First-principles data

compound, system, functional, remark, result
amorphous SiO2 with 4.1 OH/nm², "reaction O-H* + Mo(C6H6)2 → O-Mo(C6H6)(C6H6·H)* at a full inhibitor layer of (dimethylamino)trimethylsilane (bound by SiMe3(NMe2) + H* → SiC3H9* + C2H7N; 2.8 per nm²), A = 1.45 nm², P = 10 Pa", transition-state theory on HSE06-D3(BJ)//r2SCAN+rVV10, not checked against measurements; a spectator ligand has slipped on or left its metal; one patch of a glass that a learned potential made; the slab has a lower form; with estimated vibrations, "activation energy for reaction out of the adsorbed state from the Arrhenius equation at 250 °C 3.53 eV; log10(k/s⁻¹) from the adsorbed state at 250 °C -22.0; lg(k_rev/s⁻¹), T = 250 °C 4.0"
a-Si3N4 with 4.3 NH2/nm² and 4.3 NH/nm², "reaction [C6H4N3]* + HfCl4 → Cl* + [C6H4N3]HfCl3 at a full inhibitor layer of benzotriazole (bound by benzotriazole + NH2* → C6H4N3* + NH3; 3.4 per nm²), less one molecule per cell,, A = 1.16 nm², P = 10 Pa", transition-state theory on ωB97M-V//r2SCAN+rVV10, not checked against measurements; an unconfirmed saddle; its edge-sharing tetrahedra may be unusually reactive; one patch of a glass that a learned potential made; the slab has a lower form; with estimated vibrations, "activation energy for reaction out of the adsorbed state from the Arrhenius equation at 250 °C 0.77 eV; log10(k/s⁻¹) from the adsorbed state at 250 °C 5.7; lg(k_rev/s⁻¹), T = 250 °C 10.4; log10 of the reactive sticking coefficient at 250 °C -1.0"